Crystal & Symmetry & System & Method & Remark & Result \\
\hline
YBiCl6 & R3 & - & r2SCAN & - & shear modulus 4 GPa; Young's modulus 10 GPa \\
ZnInNS & Pmn2$_{1}$, no. 31 & - & r²SCAN+rVV10 & - & shear modulus 43 GPa; Young's modulus 114 GPa \\
BaCd2Zn2Se4S & P-4m2 & - & r²SCAN+rVV10 & - & volume 25.6 Å³/atom \\
TiV$_{4}$B$_{6}$ & Cmmm, no. 65 & - & r2SCAN & - & resistivity at 300 K of a square wire 8 nm wide in r2SCAN 28.2 μΩ cm \\
Tb$_{3}$Al & P6$_{3}$/mmc, no. 194 & - & r2SCAN & - & density 7.76 g/cm³; states at Fermi level 0.99 per eV per atom \\
Sr$_{4}$HgSi & Pmc2$_{1}$, no. 26 & - & r2SCAN & the magnetic order is undecided & magnetic moment 0.04 μB/atom \\
Mn$_{4}$Ni$_{3}$As$_{4}$ (211) & P$\bar{4}$3m, no. 215 & - & r2SCAN & - & surface energy 1.33 J/m2 \\
Cs$_{2}$InSe$_{2}$I (114) & I$\bar{4}$m2, no. 119 & - & r²SCAN+rVV10 & - & surface energy 0.29 J/m2 \\
Cs$_{2}$KNi$_{3}$RhTe$_{6}$ & R$\bar{3}$m, no. 166 & - & r²SCAN+rVV10 & - & magnetic moment 0.00 μB/atom \\
KLuMg$_{6}$Se$_{2}$S$_{6}$ & P$\bar{3}$m1, no. 164 & - & r2SCAN & - & volume 23.9 Å³/atom \\
SiB$_{4}$As$_{3}$ (211) & P$\bar{4}$3m, no. 215 & - & r2SCAN & - & surface energy 1.56 J/m2 \\
CsVN$_{2}$ & Fd$\bar{3}$m, no. 227 & temperature: 300, mass of: Cs, mass: 265.8 & Boltzmann equation in r²SCAN, with Cs's mass set to 265.8 & - & mean lattice thermal conductivity at 300 K by the Boltzmann equation in r2SCAN, with one element's mass changed 8.29 W/(m K); lattice thermal conductivity in its best direction at 300 K by the Boltzmann equation in r2SCAN, with one element's mass changed 8.29 W/(m K); lattice thermal conductivity in its worst direction at 300 K by the Boltzmann equation in r2SCAN, with one element's mass changed 8.29 W/(m K); ratio of the best direction's lattice thermal conductivity to the worst's at 300 K by the Boltzmann equation in r2SCAN, with one element's mass changed 1.00; mean lattice thermal conductivity with one isotope of each element at 300 K by the Boltzmann equation in r2SCAN, with one element's mass changed 8.29 W/(m K); mean width of the phonons, as a share of their frequency, at 300 K by the Boltzmann equation in r2SCAN, with one element's mass changed 2.43 % \\
Pt$_{2}$IrSe$_{4}$ & R$\bar{3}$m, no. 166 & - & r²SCAN, from the Fermi surface & - & mean plasma frequency in r2SCAN 4.58 eV \\
Mg$_{2}$Ti$_{3}$O$_{8}$ & P$\bar{1}$, no. 2 & - & PBE0, of the electrons alone, at long wavelengths & - & birefringence 0.335; refractive index 2.048 \\
L12 Fe$_{3}$Pd & Pm$\bar{3}$m, no. 221 & - & r2SCAN & - & largest atomic moment 3.09 μB; magnetisation 2.06 T; size of the spin polarisation at Fermi level 70 %; lead of parallel spins over the best other order 126 meV per magnetic atom \\
12H AlON polytypoid (Al$_{6}$O$_{3}$N$_{4}$) & P6$_{3}$/mmc, no. 194 & - & r2SCAN & - & shear modulus 121 GPa; Young's modulus 306 GPa \\